Calculated properties

Task: estimate the RPBE on rescaled r2SCAN geometries result for cleavage through a sheet of Sc on Al sites in the (111) plane of Al (#225) (3.63 Sc atoms/nm² (1 per 4 primitive surface cells), charge-neutral supercell, cleaved between atomic layers 2.30 Å apart) (remark: not checked against measurements).
Answer: W$_{sep}$(with Sc) − W$_{sep}$(pure) per Sc atom for rigid cleavage 0.11 eV, σ$_{max}$ of the rigid traction–separation curve (estimated at the r²SCAN peak position) 11.2 GPa and estimated change in peak cohesive stress (σ$_{max}$ − σ$_{max}$,pure)/σ$_{max}$,pure at the r2SCAN peak-traction opening 4.1 %

Task: estimate the RPBE on rescaled r2SCAN geometries result for cleavage through a sheet of Sc on Ru sites in the (0001) plane of Ru (#194) (3.95 Sc atoms/nm² (1 per 4 primitive surface cells), charge-neutral supercell, cleaved between atomic layers 2.13 Å apart) (remark: not checked against measurements).
Answer: W$_{sep}$(with Sc) − W$_{sep}$(pure) per Sc atom for rigid cleavage -0.75 eV, σ$_{max}$ of the rigid traction–separation curve (estimated at the r²SCAN peak position) 30.6 GPa and estimated change in peak cohesive stress (σ$_{max}$ − σ$_{max}$,pure)/σ$_{max}$,pure at the r2SCAN peak-traction opening -12.5 %

Q: What does r2SCAN+rVV10 on r2SCAN geometries give for cleavage through a sheet of Sc on Cu sites in the (111) plane of Cu (#225) (4.52 Sc atoms/nm² (1 per 4 primitive surface cells), charge-neutral supercell, cleaved between atomic layers 2.06 Å apart) (remark: not checked against measurements)?
A: The W$_{sep}$(with Sc) − W$_{sep}$(pure) per Sc atom for rigid cleavage is -0.40 eV, the σ$_{max}$ of the rigid traction–separation curve (estimated at the r²SCAN peak position) is 21.6 GPa and the estimated change in peak cohesive stress (σ$_{max}$ − σ$_{max}$,pure)/σ$_{max}$,pure at the r2SCAN peak-traction opening is -10.1 %.